{"formula": "ferroelectric orthorhombic hafnium(IV) oxide", "case": "O_i–O_i center, ground-state configuration in each charge state", "xc": "DD-r2SCAN", "remark": "not checked against measurements", "P_min (q = 0), lowest principal value of the elastic dipole tensor P_ij (P > 0 for expansion) [eV]": 12.6, "median of the three elastic dipole tensor eigenvalues for the defect with charge 0 (positive when the crystal tends to expand) [eV]": 13.3, "largest principal value of the elastic dipole tensor in charge state 0 (positive for lattice expansion) [eV]": 27.4}
{"formula": "4H-carborundum", "sg": "P6_3mc, #186", "case": "V_C–V_C center, ground-state configuration in each charge state", "xc": "DD-r2SCAN", "remark": "not checked against measurements", "P_min (q = 0), lowest principal value of the elastic dipole tensor P_ij (P > 0 for expansion) [eV]": -24.3, "median of the three elastic dipole tensor eigenvalues for the defect with charge 0 (positive when the crystal tends to expand) [eV]": 4.3, "largest principal value of the elastic dipole tensor in charge state 0 (positive for lattice expansion) [eV]": 11.8}
{"formula": "corundum (aluminum(III) oxide)", "case": "C_O–H_i center, ground-state configuration in each charge state", "xc": "HSE06", "remark": "not checked against measurements", "P_min (q = -1, E_F at VBM), lowest principal value of the elastic dipole tensor P_ij (P > 0 for expansion) [eV]": 6.7, "intermediate principal value of the force dipole tensor (elastic dipole, positive for dilation of the crystal) in the -1 charge state, E_F at the valence band top [eV]": 15.3, "elastic dipole tensor, max. principal value (q = -1, E_F at VBM, > 0 for expansion) [eV]": 17.5}
{"formula": "diamond cubic elemental silicon", "sg": "Fd-3m, #227", "case": "C_Si–N_i center, ground-state configuration in each charge state", "xc": "DD-r2SCAN", "P_min (q = -1, E_F at VBM), lowest principal value of the elastic dipole tensor P_ij (P > 0 for expansion) [eV]": -15.5, "intermediate principal value of the force dipole tensor (elastic dipole, positive for dilation of the crystal) in the -1 charge state, E_F at the valence band top [eV]": -14.9, "elastic dipole tensor, max. principal value (q = -1, E_F at VBM, > 0 for expansion) [eV]": 2.9}
{"formula": "beta-trisilicon tetranitride", "case": "S_N center, ground-state configuration in each charge state", "xc": "HSE06", "remark": "a doubtful state; not checked against measurements", "P_min (q = -1, E_F at VBM), lowest principal value of the elastic dipole tensor P_ij (P > 0 for expansion) [eV]": 6.7, "intermediate principal value of the force dipole tensor (elastic dipole, positive for dilation of the crystal) in the -1 charge state, E_F at the valence band top [eV]": 14.8, "elastic dipole tensor, max. principal value (q = -1, E_F at VBM, > 0 for expansion) [eV]": 25.1}
{"formula": "wurtzite gallium mononitride", "sg": "P6_3mc, #186", "case": "B_Ga–V_Ga center, at the lowest point of the migration energy curve", "xc": "PBEsol", "remark": "a rival form or path lies close; not checked against measurements", "P_min (q = -3, E_F at VBM), lowest principal value of the elastic dipole tensor P_ij (P > 0 for expansion) [eV]": -16.0, "intermediate principal value of the force dipole tensor (elastic dipole, positive for dilation of the crystal) in the -3 charge state, E_F at the valence band top [eV]": -9.1, "elastic dipole tensor, max. principal value (q = -3, E_F at VBM, > 0 for expansion) [eV]": -7.5}
{"formula": "wurtzite aluminium nitride", "sg": "P6_3mc, #186", "case": "Li_Al–Ti_Al center, ground-state configuration in each charge state", "xc": "r2SCAN", "remark": "not checked against measurements", "P_min (q = 0), lowest principal value of the elastic dipole tensor P_ij (P > 0 for expansion) [eV]": 1.9, "median of the three elastic dipole tensor eigenvalues for the defect with charge 0 (positive when the crystal tends to expand) [eV]": 10.8, "largest principal value of the elastic dipole tensor in charge state 0 (positive for lattice expansion) [eV]": 11.0}